First-principles data

Task: estimate the PBE result for the (110) facet of V-Au compound VAu₄ (I4/m, No. 87) (4.6 Å thick film).
Answer: DOS near E_F (about ±0.2 eV) 0.793 states/eV per atom, spin polarization around the Fermi energy 61.75 % and largest local spin magnetic moment μ_spin 2.073 Bohr magnetons

Q: What does r²SCAN give for a neutral indium-on-zirconium antisite defect (In_Zr) (site 1 of 2) in scandium indium zirconium nitride (ScInZr₂N₄) (R3m, No. 160) (pure-element reservoirs, 32-atom supercell)?
A: The formation energy is 5.4 eV.

Task: estimate the HSE06@PBE result for the (010) facet of Ga₄PAsSb₂ (Cm, No. 8) (10.3 Å thick film).
Answer: theoretical smallest direct gap 1.360 eV

Experimentally, SiO2 (amorphous) has an ionisation energy of 9.4 eV.
Q: What does PBE give for the (010) facet of silicon dioxide (SiO₂) (Cc, No. 9) (8.8 Å thick film)?
A: The valence band maximum below the vacuum level is 6.6 eV.

Q: What does revPBE give for the (112̄0) facet of Rh-Co compound RhCo (P6̄m2, No. 187) (5.3 Å thick film)?
A: The DOS near E_F (about ±0.2 eV) is 1.276 states/eV per atom, the spin polarization around the Fermi energy is -61.36 % and the largest local spin magnetic moment μ_spin is 2.115 Bohr magnetons.

Q: What does r²SCAN give for a neutral vacant manganese site (Va_Mn) in Au-Mn compound AuMn (Pm3̄m, No. 221) (32-atom supercell)?
A: The DOS near E_F (about ±0.4 eV) is 0.430 states/eV per atom, the spin polarization around the Fermi energy is -1.35 %, the net μ_spin per cell is 4.23 Bohr magnetons and the largest local spin magnetic moment μ_spin is 4.194 Bohr magnetons.

Task: estimate the PBE result for a neutral tin-on-zirconium antisite defect (Sn_Zr) in barium zirconium tin oxide (Ba₂ZrSnO₆) (Fm3̄m, No. 225) (40-atom supercell).
Answer: mean radial displacement of the defect's first coordination shell (positive outward) -0.011 angstrom and largest host-atom relaxation distance 0.017 angstrom

Task: estimate the HSE06 result for a titanium-on-antimony substitution (Ti_Sb) (site 2 of 2) in GeBi₂Sb₂Te₇ (P3m1, No. 156) (substitution level 1/6).
Answer: theoretical energy of the lowest unoccupied state relative to the highest occupied state 0.299 eV, net μ_spin per cell 1.001 Bohr magnetons and largest local spin magnetic moment μ_spin 1.034 Bohr magnetons

Q: What does PBEsol give for the (100) facet of Lu₂Al₂GeSi (Imm2, No. 44) (5.9 Å thick film) (remark: doubtful: the cell's symmetry or starting geometry may have kept it from a lower structure)?
A: The electron work function is 4.0 eV.

Task: estimate the HSE06 result for a sheet of Ta3CrTe4Se4 (remark: not the ground state).
Answer: theoretical band gap 0.0 eV

Q: What does PBE give for the (110) facet of niobium monophosphide (NbP) (I4₁md, No. 109) (5.9 Å thick film)?
A: The electron work function is 3.8 eV.

Q: What does r2SCAN+rVV10 give for the (100) surface of FeB-type HfSi (Pnma) (6.8 Å film) (remark: doubtful: it includes the strain energy of another functional's geometry)?
A: The specific surface energy is 2.8 J/m^2.

Task: estimate the vdW-DF-cx result for the (100) facet of In₃PAsSb (Imm2, No. 44) (6.6 Å thick film) (remark: doubtful: it includes the strain energy of another functional's geometry).
Answer: specific surface energy 0.6 J/m^2

Q: What does GLLB-SC give for Ge₂SnN₄ (I4̄2d, No. 122)?
A: The average electron effective mass is 0.16 mₑ.

Q: What does PBE give for the (100) surface of Ti3NbN4 (I4/mmm) (6.4 Å film)?
A: The mean distance to the closest neighbouring atom is 2.068 angstrom, the vertical distance between the film's topmost and bottommost nuclei is 4.507 angstrom and the smallest interatomic separation is 1.995 angstrom.

Task: estimate the PBEsol result for the (10-11) surface of Ni3S2 (R32) (12.0 Å film).
Answer: DOS near E_F (about ±0.2 eV) 0.495 states/eV per atom

Task: estimate the PBEsol result for the (110) facet of iron monoaluminide (FeAl) (Pm3̄m, No. 221) (6.1 Å thick film) (remark: doubtful: it includes the strain energy of another functional's geometry).
Answer: specific surface energy 2.4 J/m^2

Task: estimate the LDA result for Zr2CSn MAX phase (P63/mmc).
Answer: DOS near E_F (about ±0.4 eV) 0.390 states/eV per atom

Q: What does r²SCAN give for sodium silver iodide (NaAg₃I₄) (P4̄3m, No. 215)?
A: The hole effective mass (harmonic mean over directions) is 0.642 mₑ.

Task: estimate the vdW-DF result for Hf2SSeTe2 (P3m1).
Answer: DOS near E_F (about ±0.4 eV) 0.173 states/eV per atom

Q: What does PBEsol+D3 give for a neutral vacant bismuth site (Va_Bi) (site 4 of 6) in Bi₃Te₂Se (P3m1, No. 156) (pure-element reservoirs, 36-atom supercell) (remark: doubtful: it includes the strain energy of another functional's geometry)?
A: The formation energy is 2.4 eV.

Task: estimate the vdW-DF-cx result for a two-dimensional (2D) nanosheet of BiSbTe₃ (C2/m, No. 12) (1L).
Answer: valence band maximum below the vacuum level 5.2 eV

Q: What does vdW-DF-cx give for the Fe-Co-Ni-Pd compound FeCo₂Ni₃Pd₂ (Pm, No. 6) (remark: doubtful: it includes the strain energy of another functional's geometry)?
A: The ΔH_mix relative to FeCo₂Ni₅ (Pm) and FeCo₂Pd₅ (Pm) is 64.98 meV per atom.

Task: estimate the r²SCAN result for WSnTe3Se (C2/m).
Answer: theoretical band gap 0.0 eV

Measurements on ZnTe (F-43m) find an electron affinity of 3.5 eV (approximate value).
Task: estimate the HSE06@PBE result for the (110) facet of zinc telluride (ZnTe) (4.4 Å thick film).
Answer: EA 2.8 eV

Task: estimate the optB88-vdW result for a cadmium-on-antimony substitution (Cd_Sb) in cubic Ti₃Sb (doped with 12.5% cadmium) (remark: doubtful: the average over energy may be far from the value at the Fermi level itself, and can even change the other way).
Answer: DOS near E_F (about ±0.4 eV) 1.510 states/eV per atom

Q: What does LDA give for an antimony-on-germanium substitution (Sb_Ge) (next to 1 Ge, 1 Si and 2 Sn) in Si₆Ge₃CSn₂ (P1, No. 1) (substitution level 1/12) (remark: doubtful: it includes the strain energy of another functional's geometry)?
A: The substitution energy is 0.7 eV.

Q: What does PBEsol give for the (100) facet of Ta-Mo compound TaMo₂ (Fmmm, No. 69) (7.9 Å thick film)?
A: The specific surface energy is 3.6 J/m^2.

Q: What does LDA give for the (010) surface of cotunnite (PbCl2) (Pnma) (9.0 Å film) (remark: doubtful: it includes the strain energy of another functional's geometry)?
A: The specific surface energy is 0.3 J/m^2.

Q: What does PBEsol give for a bromine-on-sulfur substitution (Br_S) in cesium chromium sulfide (Cs₂CrS₂) (Ibam, No. 72) (doped with 25% bromine)?
A: The unit cell dimension a is 7.292 angstrom, the unit cell dimension b is 13.79 angstrom, the unit-cell edge length c is 6.736 angstrom, the average nearest-neighbor distance at the 2-coordinate dopant site is 3.131 angstrom and the atomic volume change ΔΩ/Ω_0 is 8.321 %.

Q: What does PBE give for Mg₂TiGeO₆ (R3, No. 146)?
A: The E_f is -2.5 eV/atom.

Q: What does r²SCAN give for tantalum titanium molybdenum carbide (Ta₂TiMoC₂) (P3m1, No. 156)?
A: The DOS near E_F (about ±0.4 eV) is 0.483 states/eV per atom.